compound & case & functional & remark & isotropic ¹¹⁹Sn hyperfine coupling a [MHz] & axial ¹¹⁹Sn hyperfine coupling b (A∥ = a + 2b) [MHz] \\
\hline
cassiterite (SnO$_{2}$) & Au-for-Sn substitution (Au$_\text{Sn}$), charge 0, spin 1/2, about C2h symmetry, nucleus: Sn with 6 O at 2.05 to 2.07 Å, 5.73 Å from the atom with the most spin, mean of 4 alike & r2SCAN on HSE06 geometries & the isotropic part lacks core polarization & 7.35 & 0.24 \\